Calculated properties

| formula | space group | system | method | computed electronic band gap [eV] |
|---|---|---|---|---|
| ordered HfS0.25Se1.5Te0.25 | Pm, #6 | +2.4% biaxial strain in the (001) plane | PBE | 0.0 |